First-principles data

tungsten (space group Im-3m), impurity-diffusion jump of one tantalum atom into a neighboring tungsten vacancy, jump distance 2.74 Å, fractional displacement (0.5, 0.5, 0.5) | RPBE + a wind-force scattering model (remark: the same calculation in r2SCAN missed its lab check; its sign is often wrong in transition metals) | K (= Z*w·ρ, j ∥ jump direction, negative along the electron flow) 59 μΩ-cm
Ru (space group P63/mmc), jump of one solute Cu atom into a neighboring Ru vacancy, 2.64 Å jump with fractional vector 0.33, 0.67, 0.5 | PBEsol + a wind-force scattering model (remark: the same calculation in r2SCAN missed its lab check; the calculated sign isn't robust; its sign is often wrong in transition metals) | K (= Z*w·ρ, j ∥ jump direction, negative along the electron flow) 18 μΩ-cm